Calculated properties

## low-density a-InGaZnO₄ (ρ = 5.24 g/cm³), O atom (bonded to 1 In, 1 Ga and 2 Zn at 1.80 to 2.34 Å), non-defective cell, melt-quench realization 5
HSE06 on r2SCAN geometries results
remark: such values missed their lab check; a learned potential made the glass; the sign means little, as η is near 1
¹⁷O quadrupole coupling C_Q (eQV_zz/h): 3.57 MHz